DFT results

| Formula | Symmetry | Method | Remark | Result |
|---|---|---|---|---|
| TiAl3-type InPd3 | I4/mmm | r²SCAN | - | real dielectric function ε1(633 nm) -8.3; ε2 at 633 nm 21 |
| lithium hexafluoroaurate (LiAuF6) | R-3 | r2SCAN shifted to the HSE06 gap | - | no(589 nm) 1.82; index of refraction for c-polarized light (589 nm) 1.84 |
| Sc2Zr | C2/m | r²SCAN | - | formation enthalpy 0.0 eV atom⁻¹ |
| ScNiSn | P-62m | r²SCAN | metallic, and in good metals electrons carry most of the heat | Pugh ratio (K/G) 1.79; longitudinal speed of sound 5.35 km/s; transverse wave speed cT 3.03 km/s; mean sound velocity vm 3.37 km/s; Debye temperature 386 K; minimal lattice thermal conductivity (k_min) 0.94 W/m-K |